clean Cu(100) surface, reaction Ru(EtCp)2 → Ru(EtCp)* + EtCp* (Ru(EtCp)2 = bis(ethylcyclopentadienyl)ruthenium), 1.01 nm² periodic slab model / rev-vdW-DF2//r2SCAN+rVV10 (remark: r2SCAN+rVV10 missed its lab check on barriers) / apparent barrier (transition state vs. separated reactants): 1.04 eV
bare Ru(0001), reaction [C4H9S]* + CoCp2 → C5H5* + [C4H9S]Co(C5H5) (CoCp2 = bis(cyclopentadienyl)cobalt) at a full inhibitor layer of butanethiol (bound by BuSH → C4H9S* + ½ H2; 5.7 per nm²), 1.57 nm² cell / optB88-vdW//r2SCAN+rVV10 (remark: not checked against measurements; from a constrained structure, not a true saddle) / apparent barrier (transition state vs. separated reactants): 5.47 eV / activation barrier relative to the adsorbed state: 6.22 eV